Calculated properties

1. In2FeS4 (I-4, No. 82), -1% biaxial strain in the (110) plane: PBEsol+DMFT maximum dynamically screened moment of a d shell in the paramagnetic state 3.414 μB, instantaneous d-shell moment (maximum over sites) 3.481 μB
2. C4H8N2O2Se (P-1, No. 2): HSE06+D3 longest center-to-vertex distance in the C coordination polyhedron 1.394 Å